An O atom (bonded to 3 Ga; 3.20 Å from the defect) at an O vacancy (charge +2; the missing O was bonded to 2 In, 1 Ga and 1 Zn; nearest metals In at 2.4 Å, In at 2.5 Å, Zn at 2.5 Å, Ga at 2.9 Å and Ga at 3.4 Å) in amorphous InGaZnO4 (cooled at 3 K/ps) was studied in HSE06 on r2SCAN geometries (remark: such values missed their lab check; a learned potential made the glass), where its C_Q(¹⁷O) equals 6.29 MHz.

Within r2SCAN meta-GGA, an O atom (bonded to 4 In; 3.83 Å from the defect) at an O vacancy (charge +2; the missing O was bonded to 3 In; nearest metals In at 2.5 Å, In at 2.9 Å, In at 3.2 Å, In at 3.6 Å and In at 3.8 Å) in amorphous-phase In₂O₃ (remark: such values missed their lab check; a learned potential made the glass; includes a lasting rearrangement of the glass; the sign means little, as η is near 1) is found to have a C_Q(¹⁷O) of -2.70 MHz and an EFG asymmetry parameter η of 0.98.